Computed values

| formula | symmetry | functional | result |
|---|---|---|---|
| C<sub>10</sub>H<sub>12</sub>N<sub>2</sub>O<sub>6</sub>S<sub>2</sub> | P2<sub>1</sub>/c, monoclinic | r²SCAN+rVV10 | m<sub>e</sub>*[001] 0.74 m_0; electron effective mass along [010] 4.2 m_0 |
| Rb<sub>2</sub>NaTl<sub>3</sub>Cl<sub>6</sub> | C2/m, monoclinic | r²SCAN+rVV10 | electron m* at 6° relative to the a axis 0.47 m_0; electron effective mass along [010] 0.50 m_0; electron m* at 6° relative to the a–b plane normal 0.67 m_0 |
| Cs<sub>2</sub>RbCo(CN)<sub>6</sub> | P2<sub>1</sub>/c, monoclinic | DFT (r2SCAN) | electron m* at 4° relative to the a axis 41 m_0 |
| C<sub>23</sub>H<sub>32</sub>N<sub>4</sub> | P1, triclinic | r²SCAN+rVV10 | effective mass m<sub>n</sub>* for electrons 11° away from the c axis 8.7 m_0; effective mass of electrons at an angle of 12° to the normal of the (100) plane 28 m_0; conduction-band effective mass 11° off the ac-plane normal 42 m_0 |